DFT results

We ran LDA (VWN) on Zr3S3Se2Te (space group P3m1) and found that its electronic density of states near the Fermi level (within about 0.2 eV) is 0.187 states/eV per atom.

When In4GeS3 (space group I4/mmm) (+2% uniaxial strain along [100], other dimensions held) is calculated with r²SCAN, the electronic density of states near the Fermi level (within about 0.2 eV) is 0.249 states/eV per atom, the elastic strain energy is 2.703 meV/atom and the uniaxial stress (+ tensile, − compressive) is 1.947 GPa.